GdOCl (space group P4/nmm), -1.5% uniaxial strain along [001]; GGA-PBEsol; magnetic moment 2.3 Bohr magnetons per atom
C10H10Br4N2Pt (space group C2/m), lattice parameters set to C10H10Cl4N2Pt values; rVV10; average distance from each atom to its closest neighbor 1.354 Å; average of the 5 shortest interatomic distances from the Br site 2.616 Å
Cu2 Ni3 Zn3 (space group Immm); SevenNet-l3i5 (machine-learned potential); enthalpy of formation -0.2 eV/atom
Ga4NAs3 (space group P3m1); GGA-PBEsol; near-Fermi-level density of states (DOS, window half-width ≈ 0.2 eV) 0.084 states/eV per atom
As3 Ba1 (space group C2/m), -1% [001] uniaxial strain; GGA-PBEsol; V/N 27 Å3/atom
PbMgSn2Se4 (space group Cmmm); GGA-PBEsol; bulk modulus B0 57 GPa
C2 Y3 (space group R-3m); LDA; computed E_gap 0.0 eV
LaOs4As12 (space group Im-3), at 6 GPa; LDA; near-Fermi-level density of states (DOS, window half-width ≈ 0.4 eV) 0.563 states/eV per atom
Cu2 Mg1 O2 Se2 Sr2 (space group I4/mmm); HSE; V/N 17 Å3/atom
Cs2 F6 Mn1 (space group P-3m1), +2% (0001) biaxial strain; mBEEF; largest single-site spin moment (m_max) 2.780 μ_B; strain energy per atom 3.025 meV atom⁻¹; average in-plane stress (σxx + σyy)/2 (tensile > 0) 1.311 GPa
Co4P4Se3S (space group R3), on the lattice of Rh4P4Se3S; r²SCAN (remark: doubtful); effective mass of electrons 3.01 m_0
CrIr3 (space group Pm-3m); BEEF-vdW; near-Fermi-level density of states (DOS, window half-width ≈ 0.2 eV) 0.751 states/eV per atom; mean magnitude of the group velocity on the Fermi surface 5.442 10⁵ m/s; spin polarization near the Fermi level 43.23 %; GH 207.4 GPa; Young's modulus (Voigt–Reuss–Hill average) 503.5 GPa; c11 499.1 GPa